rhombohedral Mg₃Ag₂Al₇ (R-3m, #166) / r2SCAN meta-GGA / mean Bader charge on magnesium atoms: 1.56 e / mean Bader charge on silver atoms: -1.57 e / mean Bader charge on aluminum atoms: -0.22 e